Q: What does GGA-PBEsol give for the band of the O-H stretch of OH bonded to Hf (one mode per cell) at the reacting site before the step O-H* + SiH3(NSi2H6) → O-SiH3* + disilazane on hydroxylated monoclinic HfO2(-111) with terminal and bridging OH densities of 2.3 and 2.3 nm⁻² respectively (cell area 1.3 nm²)?
A: The mean bond distance of the stretching bonds is 0.972 Å.

Q: What does RPBE give for a single Fe adatom on Ag(111) (unreacted with the surface) (remark: the same calculation in r2SCAN+rVV10 missed its lab check)?
A: The Eb = E_slab + E_atom − E_slab+atom is 1.80 eV.

Q: What does r²SCAN give for an O atom (neighbours Zn at 1.97 Å (which has 4 O), In at 2.04 Å (4 O), In at 2.10 Å (6 O); 2.36 Å from the defect) at interstitial H (charge -1; as H on metal; nearest metals Zn at 1.6 Å, Zn at 1.7 Å, Zn at 2.0 Å, Zn at 2.6 Å and Zn at 3.4 Å) in amorphous In-Zn mixed oxide with a molar In-to-Zn ratio of 1:3 (remark: not checked against measurements; a learned potential made the glass; usually not the lowest form at this charge; without the cell's charged background, about 0.2 eV higher per unit of positive charge; with the core hole its sign may differ)?
A: The initial-state O 1s core-level binding energy shift relative to the O average in the defect-free film is -0.50 eV and the O 1s binding energy shift in the initial-state approximation, relative to the same atom without the defect is -0.74 eV.

Task: estimate the r2SCAN+rVV10 result for (0001)-oriented wurtzite Al0.67Sc0.33N between shorted (110)-oriented molybdenum electrodes (8 cation planes thick, ordered alloy with zigzag chains of the rarer cation, bcc Mo strained to fit the film, single domain, with 1/3 F added for each outermost cation at its top interface, polarized away from the top interface, planes counted from the interface that the polarization points away from) (remark: not checked against measurements; an interface reacted).
Answer: cation ⟨q_Bader⟩ in cation layer 7 2.22 e and cation ⟨q_Bader⟩ in cation layer 8 2.04 e

Q: What does r²SCAN give for a Mo–Si defect pair (Mo(In)–Si(In)) in bixbyite indium(III) oxide (charge +2, C1 symmetry, local vibrational mode: the highest of 4 found about its light atoms, mainly a stretch of O-Si) (remark: its lab check passed, but had no case like this)?
A: The ν_harm is 788 cm-1, the wavenumber ν̃ in the harmonic approximation (Si-30 replacing Si-28 on the defect's Si site) is 780 cm-1 and the ¹⁸O-labelled mode wavenumber in the harmonic approximation (label replacing one ¹⁶O at 1.68 Å from the Si of the defect) is 764 cm-1.

Task: estimate the r²SCAN result for an O atom (bonded to 4 In; to 3 In without the defect; 3.30 Å from the defect) at an O vacancy (charge +2; the missing O was bonded to 2 In and 1 Ga; nearest metals Ga at 2.0 Å, In at 2.5 Å, In at 3.0 Å, In at 3.2 Å and Ga at 3.4 Å) in amorphous In-Ga mixed oxide with a molar In-to-Ga ratio of 3:1 (remark: not checked against measurements; a learned potential made the glass; includes a lasting rearrangement of the glass; without the cell's charged background, about 0.2 eV higher per unit of positive charge; with the core hole its sign may differ).
Answer: initial-state O 1s core-level binding energy shift relative to the O average in the defect-free film -0.50 eV and O 1s binding energy shift in the initial-state approximation, relative to the same atom without the defect 0.06 eV

Task: estimate the r2SCAN ΔSCF result for a Ga atom (neighbours O at 1.82, 1.83, 1.85 and 1.88 Å; nearest metal In at 3.04 Å) in amorphous mixed oxide of indium, gallium and zinc in the atomic proportions 4:1:1 (quenched, defect-free, sample ID 7) (remark: not checked against measurements; a learned potential made the glass).
Answer: ΔBE(Ga 2p) relative to the Ga mean in the defect-free film -0.36 eV

Q: What does PBE0-D3(BJ) on r2SCAN+rVV10 geometries give for the reaction Si-O + H2S → Si-SH + H-O of one molecule with one Si-O bond in borophosphosilicate glass with three B and two P to 14 Si (modelled as Si28B6P4O75) (at one 1.62 Å bond picked for a low transition state, with the attacked Si bonded to 4 O, and the leaving O to 2 Si at an angle of 144° to the bond) (remark: not checked against measurements; the glass is a bond-switching model)?
A: The pre-reactive complex energy relative to the separated reactants (free molecule and empty glass) is -0.33 eV.

Task: estimate the rev-vdW-DF2 result for the reaction Al(CH3CH(CH2)CH3)3* → Al(CH3CH(CH2)CH3)2* + CH3CH(CH2)CH3* on Al/Cu-terminated θ-CuAl2(101).
Answer: r(Al···C) of the scissile bond in the transition structure 2.10 Å, transition-state imaginary-mode wavenumber with immobile slab atoms, sign dropped 46 cm-1, total net Bader charge of the adsorbed species in the TS geometry -0.20 e and ΔZPE‡ (forward) 0.01 eV

Task: estimate the RPBE ΔSCF on r2SCAN+rVV10 geometries result for a Cl atom (bonded to Pt of the surface) of reacted SiMe3Cl (split into C3H9Si (on O) and Cl (on Pt)) on Pt(111) slab with a p(2×2) array of O adatoms in threefold fcc positions (¼ monolayer) (areal coverage of 0.94 per square nanometer) (remark: its lab check passed, but had no case like this; other products may be lower).
Answer: Cl 2p3/2 core-level binding energy relative to EF (calibrated against one experimental peak) 196.90 eV

Task: estimate the HISS result for a Ca-site vacancy (V(Ca)) in α-calcium fluoride (spin state with total moment 1 μB for defect charge -1 and 0 μB for defect charge -2) (remark: such values missed their lab check).
Answer: classical (Franck-Condon) emission energy for radiative electron capture at charge -1 4.16 eV, vertical absorption energy for exciting an electron from the defect at charge -2 to the conduction band 10.14 eV, vertical emission energy for radiative capture of a hole by the defect in charge state -2 0.46 eV and vertical optical transition energy for hole ionization at q = -1 6.43 eV

Q: What does r2SCAN+rVV10 give for the band of the Si-O stretch of OH bonded to Si (mixed with the motion of the slab's own bonds; the lower in wavenumber of 2 such; one mode per cell) at the reacting site after the step O-H* + O-HfI3* → (O)2HfI2* + HI (earlier: HfI4 binds at O-H and loses I as HI) on a-SiO2 with 4.1 surface OH sites per nm² (cell area 1.5 nm²) (remark: one small patch, and a learned potential made the glass; the product may have lower forms)?
A: The mean bond distance of the stretching bonds is 1.622 Å, the Cartesian harmonic force constant k coupling the two atoms along their bond is 27.6 eV/Å² and the contrib. of named motion to band is 63 %.

Q: What does r²SCAN give for substitutional Ge on the As site at the B-core 90° Shockley partial in boron arsenide in F-43m, no. 216 (Burgers vector 1/6⟨112⟩, line along ⟨110⟩, glide plane (111), core structure: glide set, with the double-period reconstruction, one defect per 13.5 Å of line) (remark: this method missed its lab check in Si; only the best place tried, as it's hardly bound or is repelled; the clean dislocation would itself be charged; includes the potential of a charged line, which depends on the cell)?
A: The Eb to the dislocation (q = -1, Eb > 0 attractive) is -0.10 eV.

Task: estimate the r2SCAN on r2SCAN+rVV10 geometries result for a C atom (in C4O4W; bonded to O and W, and to 3 Ta of the surface; C-O 1.40 Å, C-W 2.26 Å, C-surface Ta 2.10 to 2.38 Å; one of 2 alike) of the adsorbed product of the step W(CO)5* → W(CO)4* + CO* (earlier: W(CO)6 dissociates at its bond to CO) on pristine Ta(110) (areal coverage of 0.81 per square nanometer) (remark: the product may have lower forms).
Answer: ground-state Bader charge of C -0.50 e, Bader atomic charge q(C) in the core-hole final state, hole charge counted -0.85 e and increase in the adsorbate's Bader electron population with the core hole (an overestimate of the charge transfer) 0.98

Q: What does optB86b-vdW on r2SCAN geometries give for La migration by the vacancy mechanism in NiAl in Pm-3m (on Ni's site, paired with a vacancy of Ni) (remark: the same calculation in r2SCAN missed its lab check; may not be converged with the cell's size)?
A: The activation energy of diffusion at a fixed vacancy concentration is 1.26 eV.

Q: What does r²SCAN give for an O atom (bonded to 2 In and 2 Zn; 3.38 Å from the defect) at an O vacancy with one H 2.5 Å away (charge -1; as H on metal; the missing O was bonded to 1 In and 3 Zn; the metals nearest to the vacant site are In at 1.6 Å, Zn at 1.8 Å, Zn at 1.8 Å, Zn at 2.1 Å and In at 3.4 Å) in amorphous In-Zn oxide (In:Zn = 1:2) (remark: such values missed their lab check; a learned potential made the glass; it may ionize in a larger cell; metals trap two of the electrons, and in HSE06 such forms are almost never as stable as charge +1)?
A: The electric quadrupole coupling constant C_Q of the O-17 nucleus is -3.45 MHz and the electric-field-gradient (EFG) asymmetry η is 0.88.